DFT results

Formula, Symmetry, Theory, Result, experiment
SrBi₂O₆, "P-31m, no. 162", phonons at Γ and the response to a field (r2SCAN+rVV10), ε_s (AMSET input) 10.7; effective energy of the polar optical phonons 46 meV, -
RbScO₂, "P6₃/mmc, no. 194", r2SCANh, computed band gap 4.88 eV, -
BaCr2O4, Pmmn, "r2SCAN+DMFT at 600 K with no U on the anions, paramagnetic, at long wavelengths", long-wavelength index of refraction from dynamical mean-field theory 2.186, -
RuP, Pnma, r²SCAN, ρ_calc 8.13 g/cm³; E_compound − E_competing phases -25 meV per atom; cohesive energy 5.47 eV per atom; electronic density of states at the Fermi level N(E_F) 0.19 per eV per atom, density = 8.194 g/cm³ (x-ray)
CaIn5O8, F-43m, r²SCAN, net magnetization 0.00 μB/atom, -
Sc₃SiSe₂, "C2/c, no. 15", r²SCAN, "minimum over directions of the phonon-limited resistivity ρ at 300 K (r2SCAN, with SOC correction if any) 18.49 μΩ·cm", -
ordered Mg₀.₇₅Cd₀.₂₅S, "P-43m, no. 215", "r2SCAN+rVV10, for one domain at 0 K", magnitude of the longitudinal piezoelectric coefficient d_33 along c 0.0 pC/N, -
MgZn3Se4, P-43m, r²SCAN, "lattice thermal conductivity κ_a at 300 K from r2SCAN BTE calculations 13.24 W/mK; κ_L along b at 300 K (r2SCAN, phonon BTE) 13.24 W/mK; r2SCAN BTE lattice thermal conductivity along c at 300 K 13.24 W/mK; mean free path above which phonons carry half of the heat at 300 K (Boltzmann transport, r²SCAN) 104.9 nm; Tr(κ_L)/3 of the isotopically pure material at 300 K (BTE, r2SCAN functional) 13.96 W/mK; τ_4ph⁻¹/τ_tot⁻¹ for heat-carrying modes (r2SCAN-BTE, T = 300 K) 15.6 %", -